Computed values

Q: What does DFT-PBEsol give for RbKSb2S4 in C2?
A: The lowest zone-center optical phonon frequency (negative if imaginary) is 42.28 cm^-1.

Task: estimate the rVV10 result for Cu2MoCl6 in R3.
Answer: lowest zone-center optical phonon frequency (negative if imaginary) 62.72 cm^-1

Task: estimate the DFT-PBEsol result for CsPb2Cl5 in Immm.
Answer: lowest zone-center optical phonon frequency (negative if imaginary) 34.93 cm^-1

Q: What does EAM (force field) give for Pt4NiAg in P4/mmm?
A: The lowest zone-center optical phonon frequency (negative if imaginary) is 47.18 cm^-1.

Task: estimate the SevenNet-0 (machine-learned potential) result for HfMnAu4 in P4/mmm.
Answer: lowest zone-center optical phonon frequency (negative if imaginary) 48.32 cm^-1

Task: estimate the PET-MAD-S 1.6+D3(BJ) (machine-learned potential) result for Bi2Sb4Se3Te6 in Cm.
Answer: lowest zone-center optical phonon frequency (negative if imaginary) 40.57 cm^-1

Task: estimate the DFT-PBEsol result for VMo4Ge3 in I4/mcm.
Answer: lowest zone-center optical phonon frequency (negative if imaginary) 109.3 cm^-1

Q: What does DFT-PBEsol give for Sc6IrSb2 in P-62m?
A: The lowest zone-center optical phonon frequency (negative if imaginary) is 46.67 cm^-1.

Task: estimate the DFT-PBEsol result for Nb2Ni2GeSi in Pmc21.
Answer: lowest zone-center optical phonon frequency (negative if imaginary) 91.87 cm^-1

Q: What does DFT-PBEsol give for FePd2Ni5 in I4/mmm?
A: The lowest zone-center optical phonon frequency (negative if imaginary) is 127.9 cm^-1.

Q: What does DFT-PBEsol give for Sr5Ca2 in C2/m?
A: The lowest zone-center optical phonon frequency (negative if imaginary) is 49.15 cm^-1.

Task: estimate the PET-OMat-S (machine-learned potential) result for WPtCu in P4/nmm.
Answer: lowest zone-center optical phonon frequency (negative if imaginary) 43.84 cm^-1

Q: What does PET-OMAD-S (machine-learned potential) give for NbW3 in Fm-3m?
A: The lowest zone-center optical phonon frequency (negative if imaginary) is 161.5 cm^-1.

Task: estimate the PET-OMat-S+D3(BJ) (machine-learned potential) result for W2MoS4Te2 in Cm.
Answer: lowest zone-center optical phonon frequency (negative if imaginary) 79.63 cm^-1

Q: What does DFT-PBEsol give for Ca2MgSbBi in Cmc21?
A: The lowest zone-center optical phonon frequency (negative if imaginary) is 44.40 cm^-1.

Q: What does DFT-PBEsol give for BaPdBiSb in Cmcm?
A: The lowest zone-center optical phonon frequency (negative if imaginary) is 40.75 cm^-1.

Task: estimate the MACE-MPA-0 (machine-learned potential) result for Y6Ga2Al in P-62m.
Answer: lowest zone-center optical phonon frequency (negative if imaginary) 48.51 cm^-1

Q: What does MACE-MPA-0 (machine-learned potential) give for Ir3Co4 in P-1?
A: The lowest zone-center optical phonon frequency (negative if imaginary) is 85.18 cm^-1.

Q: What does PET-MAD-S 1.6 (machine-learned potential) give for CaMg5Pt6 in Cmmm?
A: The lowest zone-center optical phonon frequency (negative if imaginary) is 68.71 cm^-1.

Q: What does PET-OMAD-S (machine-learned potential) give for Zr6MoRh in I4/mmm?
A: The lowest zone-center optical phonon frequency (negative if imaginary) is 94.67 cm^-1.

Q: What does SevenNet-0 (machine-learned potential) give for ZrMo2B4 in Immm?
A: The lowest zone-center optical phonon frequency (negative if imaginary) is 105.8 cm^-1.

Q: What does DFT-PBEsol give for Nb2VW in Fm-3m?
A: The lowest zone-center optical phonon frequency (negative if imaginary) is 180.5 cm^-1.

Task: estimate the DFT-PBEsol result for IrAg2CuAl4 in P3m1.
Answer: lowest zone-center optical phonon frequency (negative if imaginary) 40.13 cm^-1

Q: What does SevenNet-0 (machine-learned potential) give for CaGa2Al in Pnma?
A: The lowest zone-center optical phonon frequency (negative if imaginary) is 40.45 cm^-1.